Computed values

Compound	Symmetry	Functional	Rashba character of the spin texture around the conduction band minimum in r²SCAN [%]	Proportion of conduction band edge spin polarization along one axis, r2SCAN meta-GGA [%]	r2SCAN overall share of conduction-band-edge spins along a single axis [%]	ΔE_valley (VBM, r2SCAN) [meV]
Ba8Bi3C6H6Te3I4F15	P3, No. 143	r2SCAN with spin-orbit coupling	100	50	50	0.000
AgInS2 (silver indium disulfide)	P-4m2, No. 115	r2SCAN with spin-orbit coupling	0.00	50	50	0.000